Calculated properties

* Pd2Fe2CoPtNi2 [No. 47], 1/1 superlattice: GGA-PBE heat of formation -0.08 eV atom⁻¹
* TiSeTe, sheet, two layers, parallel, Se over Ti: PBE+D3(BJ) (remark: doubtful) work function φ 4.74 eV
* PdRuCo8 [No. 13], 2/2 superlattice: r²SCAN total magnetic moment per atom 1.64 μ_B/atom
* MgZnSn2Se4 [No. 6], 1/1 superlattice: GGA-PBE calculated energy band gap 0.54 eV
* Co4AgAuZn2 [No. 10], 1/1 superlattice: PET-OMat-S (machine-learned potential) atomic volume 13.5 Å³ per atom
* NaLaTiSnO6 [P4mm], 1 + 1 superlattice: SevenNet-l3i5 (machine-learned potential) atomic volume 12.8 Å³ per atom
* HfSnH4 [No. 166]: LDA (remark: doubtful: it includes the strain energy of another functional's geometry) heat of formation -0.16 eV atom⁻¹
* Ti2Ni2SiGe [No. 160], 1/1 superlattice: LDA calculated energy band gap 0.75 eV